First-principles data

According to r²SCAN, KC₂N₃ in P2₁/c, no. 14 has a first-neighbor distance r(C–N) of 1.17 Å and a first-neighbor distance r(K–N) of 2.76 Å.
According to r2SCAN+rVV10, HgPb₃Cs₂Br₈ in R3m, no. 160 has a first-neighbor distance r(Pb–Br) of 2.99 Å, a first-neighbor distance r(Cs–Br) of 3.44 Å and a first-neighbor distance r(Hg–Br) of 3.45 Å.
According to r²SCAN, BaAgScSe2S in Cmcm has a first-neighbor distance r(Ag–S) of 2.50 Å, a first-neighbor distance r(Ag–Se) of 2.57 Å, a first-neighbor distance r(Sc–S) of 2.75 Å and a first-neighbor distance r(Ba–S) of 3.16 Å.
According to r²SCAN, Ga₃CuZr₂ in P6₃/mmc, no. 194 has a first-neighbor distance r(Cu–Ga) of 2.57 Å and a closest Zr–Zr contact distance of 2.98 Å.
At the r²SCAN level, Hg₂ZrMg in P4/mmm, no. 123 shows a first-neighbor distance r(Mg–Hg) of 2.96 Å and a first-neighbor distance r(Zr–Hg) of 3.06 Å.
According to r²SCAN, Zn₅Y in P6/mmm, no. 191 has a closest Zn–Zn contact distance of 2.44 Å and a first-neighbor distance r(Y–Zn) of 3.13 Å.
According to r²SCAN, ZrLa₂N₂Se₂ in I4/mmm, no. 139 has a first-neighbor distance r(Zr–N) of 2.15 Å, a first-neighbor distance r(Zr–Se) of 2.75 Å and a first-neighbor distance r(La–N) of 2.77 Å.
According to r²SCAN, Au₆Ca₂Ge in P3̄m1, no. 164 has a first-neighbor distance r(Au–Ge) of 2.61 Å and a first-neighbor distance r(Ca–Au) of 3.15 Å.
According to r2SCAN+rVV10, HoNdCl₃ in C2/m, no. 12 has a first-neighbor distance r(Ho–Cl) of 2.72 Å and a first-neighbor distance r(Nd–Cl) of 2.78 Å.
At the r²SCAN level, Al₄Cu₂Sc₃ in C2/m, no. 12 shows a first-neighbor distance r(Cu–Al) of 2.45 Å, a first-neighbor distance r(Sc–Al) of 2.88 Å and a first-neighbor distance r(Sc–Cu) of 2.93 Å.
According to r²SCAN, Rh₄CaB₄ in P4₂/n, no. 86 has a closest B–B contact distance of 1.84 Å, a first-neighbor distance r(Rh–B) of 2.11 Å and a first-neighbor distance r(Ca–B) of 2.95 Å.
At the r²SCAN level, Mn₆BP in C2, no. 5 shows a first-neighbor distance r(Mn–B) of 2.19 Å and a first-neighbor distance r(Mn–P) of 2.26 Å.